Simulation summary

| crystal | symmetry | method | share of the crystal's semilocal gap that the face keeps [%] |
|---|---|---|---|
| Ba2As2O7 | Pnma | derived from a search for surface states (r2SCAN) | 100 |